We ran r²SCAN on the (100) surface of rutile HfO2 (P42/mnm) (12.1 Å film) and found that its electron affinity is 3.6 eV. In experiments on HfO2 (phase not stated), the electron affinity is 2.7 eV.
When a sheet of Bi3SbTe3Se3 is calculated with GGA-PBE, the electron affinity is 4.8 eV.
We ran HSE on the (11-20) Al<sub>2</sub>NP surface (P3m1, no. 156) (t<sub>film</sub> = 3.5 Å) and found that its electron affinity is 2.8 eV.
When the (10-10) AlN surface (t<sub>film</sub> = 13.5 Å) is calculated with PBE0@PBE, the electron affinity is 2.3 eV. When AlN (P63mc) is measured, the electron affinity is 1.9 eV.
When the (11-20) surface of AgInSe2 (P3m1) (8.6 Å film) is calculated with GGA-PBEsol, the electron affinity is 4.7 eV.
When a freestanding sheet of BiSbSeTe<sub>2</sub> (R3m, no. 160) (3L) is calculated with HSE06@PBE (remark: doubtful), the electron affinity is 4.3 eV.
When a freestanding sheet of ordered WS<sub>0.5</sub>Se<sub>1.5</sub> (P2<sub>1</sub>/m, no. 11) (1 monolayer) is calculated with PBE+D3(BJ) (remark: doubtful), the electron affinity is 3.4 eV.
We ran PBE+D3(BJ) on the (11-20) MgN<sub>2</sub>Sn surface (R3m, no. 160) (t<sub>film</sub> = 6.8 Å) and found that its electron affinity is 4.6 eV.